Computed values

formula	case	method	distance from the Li atom to its nearest neighbour, O (charge +1) [Å]	distance from the Li atom to its nearest neighbour, O (charge 0) [Å]
baddeleyite-type HfO2	interstitial Li atom (Li(i))	DD-RSH-CAM	1.81	1.82